Simulation summary

the fourth transition state in the aqueous cleavage of the Si-N bond of Si(NH2)3-NHSi(CH3)3 (a cluster model of SiCN) by HF (3 further explicit waters, etchant at 1 mol/L, associative path; at this point: Si-N breaks) was studied in B3LYP-D4/C-PCM, where its Si-N distance (bond to the leaving group) equals 2.794 Å and its magnitude of the imaginary frequency equals 62 cm-1. Within B3LYP-D4/C-PCM, the third transition state for Si–N bond cleavage by aqueous OH⁻ in the silicon nitride cluster model Si(OH)2F-NHSiH3 (3 further explicit waters, etchant at 1 mol/L, associative path; at this point: H transfer) is found to have a Si-N distance (bond to the leaving group) of 2.054 Å and a magnitude of the imaginary frequency of 718 cm-1. Within B3LYP-D4/C-PCM, the first transition state of the Si-N bond-breaking wet-etch reaction between aqueous HF and Si(OH)3-NHSiH3 (SiN_x cluster model) (3 further explicit waters, etchant at 1 mol/L, associative path; at this point: Si-F forms) is found to have a Si-N distance (bond to the leaving group) of 1.872 Å, a magnitude of the imaginary frequency of 119 cm-1, a Si-F distance (forming bond) of 2.445 Å and an angle between the forming bond and the bond to the leaving group of 179 degrees. the first transition state in the aqueous cleavage of the Si-N bond of Si(NH2)2-NH in the ring Si(NH2)2NH(SiH2NH)2 (a cluster model of silicon nitride) by HF2⁻ (3 further explicit waters, etchant at 1 mol/L, associative path; at this point: Si-F forms) was studied in B3LYP-D4/C-PCM, where its Si-N distance (bond to the leaving group) equals 1.742 Å, its magnitude of the imaginary frequency equals 131 cm-1, its Si-F distance (forming bond) equals 2.353 Å and its angle between the forming bond and the bond to the leaving group equals 176 degrees. the first transition state in the aqueous cleavage of the Si-N bond of Si(NH2)2F-NHSiH3 (a cluster model of silicon nitride) by acid hydrolysis with H3O⁺ (no further explicit waters, etchant at 1 mol/L, associative path; at this point: Si-O forms and H transfer) was studied in B3LYP-D4/C-PCM, where its Si-N distance (bond to the leaving group) equals 1.692 Å, its magnitude of the imaginary frequency equals 1420 cm-1, its Si-O distance (forming bond) equals 1.904 Å and its angle between the forming bond and the bond to the leaving group equals 91 degrees. Within B3LYP-D4/C-PCM, aqueous Si(CH3)(OH)2-NHSiH3 (before any attack on the bond shown by the dash) is found to have a Si-N distance (bond to the leaving group) of 1.716 Å. the second transition state in the aqueous cleavage of the Si-N bond of Si(NH2)(OH)2-N(SiH3)2 (a cluster model of silicon nitride) by H3PO4 (3 further explicit waters, etchant at 1 mol/L, associative path; at this point: H transfer) was studied in B3LYP-D4/C-PCM, where its Si-N distance (bond to the leaving group) equals 1.883 Å and its magnitude of the imaginary frequency equals 802 cm-1. Within B3LYP-D4/C-PCM, the intermediate in the aqueous cleavage of the Si-N bond of Si(OH)3-NH2 (a cluster model of silicon nitride) by HF with H3O⁺ (3 further explicit waters, etchant at 1 mol/L, its parts already together, associative path; at this point: adduct) is found to have a Si-N distance (bond to the leaving group) of 1.933 Å, a Si-F distance (new bond) of 1.728 Å and an angle between the new bond and the bond to the leaving group of 177 degrees. Within ωB97X-D3(BJ), the gas-phase protolysis SiH(CH3)3 + N2H4 → Si(CH3)3(NHNH2) + H2 is found to have a Si-N distance (new bond in the first product) of 1.74 Å, a Si-N Mayer bond order (new bond in the first product) of 1.11, a Hirshfeld charge on the Si in the first product of 0.41 e, a H-H distance (new bond in the second product) of 0.76 Å and a H-H Mayer bond order (new bond in the second product) of 1.00. the first transition state in the aqueous cleavage of the Si-N bond of Si(OH)2F-NHSiH3 (a cluster model of silicon nitride) by F⁻ (3 further explicit waters, etchant at 1 mol/L, associative path; at this point: Si-F forms) was studied in B3LYP-D4/C-PCM, where its Si-N distance (bond to the leaving group) equals 1.708 Å, its magnitude of the imaginary frequency equals 120 cm-1, its Si-F distance (forming bond) equals 2.356 Å and its angle between the forming bond and the bond to the leaving group equals 78 degrees. Within B3LYP-D4/C-PCM, the fourth transition state in the aqueous cleavage of the Si-N bond of SiF3-N(SiH3)2 (a cluster model of silicon nitride) by NH2OH (by its O) (3 further explicit waters, etchant at 1 mol/L, associative path; at this point: Si-N breaks) is found to have a Si-N distance (bond to the leaving group) of 2.602 Å and a magnitude of the imaginary frequency of 106 cm-1. Within B3LYP-D4/C-PCM, the third transition state in the aqueous cleavage of the Si-N bond of Si(NH2)(OH)2-NHSiH3 (a cluster model of silicon nitride) by water (helped by H3PO4) (3 further explicit waters, etchant at 1 mol/L, associative path; at this point: H transfer) is found to have a Si-N distance (bond to the leaving group) of 1.804 Å and a magnitude of the imaginary frequency of 886 cm-1. the fourth intermediate in the aqueous cleavage of the Si-N bond of Si(NH2)3-N(SiH3)2 (a cluster model of silicon nitride) by acid hydrolysis with H3O⁺ (3 further explicit waters, etchant at 1 mol/L, associative path; at this point: adduct) was studied in B3LYP-D4/C-PCM, where its Si-N distance (bond to the leaving group) equals 1.958 Å. Within ωB97X-D3(BJ), the transition state of the gas-phase reaction HN(CH3)2 + SiCl(OSiH3)3 → HCl + Si(OSiH3)3(N(CH3)2) (singlet path, step 1 of 2; second reactant: a molecular model of a chloride; surface modeled: silica) is found to have a Si-N distance (bond that the reaction forms) of 1.95 Å and a Si-N Mayer bond order (bond that the reaction forms) of 0.75. the gas-phase reaction SiCl(CH3)3 + Si(NH2)(OSiH3)3 → Si(CH3)3(NHSi(OSiH3)3) + HCl (second reactant: a molecular model of an amino group on oxide; surface modeled: silicon oxynitride) was studied in ωB97X-D3(BJ), where its Si-N distance (new bond in the first product) equals 1.75 Å, its Si-N Mayer bond order (new bond in the first product) equals 1.01, its Hirshfeld charge on the Si at the reaction site in the first product equals 0.43 e, its H-Cl distance (new bond in the second product) equals 1.28 Å and its H-Cl Mayer bond order (new bond in the second product) equals 0.99. the third transition state for Si–N bond cleavage by aqueous HF in the silicon nitride cluster model Si(NH2)3-NHSiF3 (3 further explicit waters, etchant at 1 mol/L, associative path; at this point: Si-O forms and H transfer) was studied in B3LYP-D4/C-PCM, where its Si-N distance (bond to the leaving group) equals 1.785 Å, its magnitude of the imaginary frequency equals 71 cm-1, its Si-O distance (forming bond) equals 2.650 Å and its angle between the forming bond and the bond to the leaving group equals 84 degrees.